First-principles data

1. Au5Ag, (10-10) film, about 9 Å thick ({11-20} on the underlying hexagonal axes), with Cu for the outermost Au: DFT (PBEsol) (remark: doubtful) density of states within about 0.2 eV of the Fermi level 0.250 states/eV per atom
2. ScCu6O8 (space group Fm-3m), neutral Sc interstitial, 30-atom cell: DFT-LDA density of states within about 0.4 eV of the Fermi level 0.425 states/eV per atom
3. InAlB2P4 (space group Pmm2), neutral Al-on-P antisite (site 2 of 3), 32-atom cell, from the pure elements: DFT-LDA (remark: doubtful: it includes the strain energy of another functional's geometry) formation energy 1.13 eV
4. Rb2CoSe2 (space group Ibam): hybrid DFT (HSE06) (remark: not the ground state) lattice constant a 7.234 Å, lattice constant b 13.74 Å, lattice constant c 6.584 Å
5. Zn₃Cd₅S₆Te₂ (space group R3m), neutral tellurium vacancy (V_{Te}) (site 1 of 2), calculated in a cell of 48 atoms: DFT (r2SCAN) (remark: doubtful) net spin moment of the cell 0.201 μB, largest spin moment on one atom 0.050 μB
6. Sn₂Ge₂S₆SeTe (space group Cm): DFT (PBEsol) density 4.818 g/cm³, mean distance to the nearest neighbour 2.497 Å, lattice constant a 12.40 Å, lattice constant b 7.114 Å, lattice constant c 7.329 Å, β of the conventional cell 123.5 °
7. Hf-Sn compound Hf₂Sn (space group I4/mmm), (001) surface plane, 9.6 Å thick: vdW-DF-C09 (remark: doubtful: it includes the strain energy of another functional's geometry) surface energy 2.99 J/m2
8. NiWO₄ (nickel tungsten oxide) (space group P2/c), scandium on the tungsten site (Sc_{W}), 1 out of 4: DFT (PBEsol) (remark: not the ground state) substitution energy -0.38 eV
9. Sr₃Ag₂Zn₂P₄ (strontium silver zinc phosphide) (space group P3̄m1), silicon on the phosphorus site (Si_{P}) (4-fold site), 1 out of 16: vdW-DF2 substitution energy 1.38 eV
10. Ba3Ga2Al3 (space group P63/mmc): MS0 density of states within about 0.4 eV of the Fermi level 0.404 states/eV per atom
11. La3RhSe2 (space group I4/mmm), (110) surface, 12.1 Å film: HSEsol (remark: doubtful: it includes the strain energy of another functional's geometry) surface energy 0.62 J/m2
12. Mg₂PtAg₃O₆ (magnesium platinum silver oxide), (010) thin film, ~14 Å thick ({11-20} of the parent hexagonal lattice), outermost Mg replaced by Ba: DFT (r2SCAN) density of states within about 0.2 eV of the Fermi level 0.555 states/eV per atom
13. Ti₅Te₄ (titanium telluride) (space group I4/m), (101) surface plane, 13.8 Å thick: DFT (r2SCAN) surface energy 1.18 J/m2
14. Ba₂AuCuAs₂ (barium gold copper arsenide) (space group P6̄m2), (112̄0) surface plane, 6.6 Å thick: hybrid DFT (HSE06) calculated band gap 0.54 eV
15. InRhF₆ (indium rhodium fluoride) (space group C2/m), 2D sheet, 1 monolayer: SCAN (remark: doubtful: it includes the strain energy of another functional's geometry) formation energy -2.22 eV/atom
16. Hf2Cr3Mn (space group R-3m), Ta substituting for Hf, 1 in 8: hybrid DFT (HSE06) density of states within about 0.4 eV of the Fermi level 0.455 states/eV per atom
17. V-Co compound V₇Co₆ (space group R3̄m), (101̄1) surface plane, 11.9 Å thick: MACE-MPA-0 (machine-learned potential) surface energy 2.66 J/m2
18. KTlSe₃ (potassium thallium selenide) (space group Cmc2₁), (110) surface plane, 12.0 Å thick: TASK electron affinity 3.15 eV
19. ScCu9Al2 (space group C2/m): DFT (r2SCAN) density of states within about 0.4 eV of the Fermi level 0.447 states/eV per atom
20. Cu2ZnI4 (space group I-42m): DFT (PBEsol) elastic constant C13 19.11 GPa, elastic constant C33 34.43 GPa, elastic constant C44 18.08 GPa, Poisson's ratio (Hill average) 0.273, longitudinal speed of sound in a polycrystal 2.720 km/s, transverse speed of sound in a polycrystal 1.520 km/s
21. Rb2PtTe2 (space group C2/m), Li substituting for Pt, 1 in 7: DFT (PBEsol) (remark: doubtful) net spin moment of the cell 0.367 μB, largest spin moment on one atom 0.047 μB
22. Ti-Fe-Al compound Ti₃Fe₂Al (space group P4/mmm), (101) surface plane, 8.3 Å thick: MS0 calculated band gap 0.00 eV
23. WFeIr6 (space group P4/mmm), neutral Ir-on-Fe antisite, 32-atom cell: DFT (PBEsol) density of states within about 0.4 eV of the Fermi level 0.723 states/eV per atom, spin polarisation near the Fermi level -1.37 %, net spin moment of the cell 2.996 μB, largest spin moment on one atom 2.999 μB
24. NbVO5 (space group P-1): hybrid DFT (HSE06) calculated band gap 3.04 eV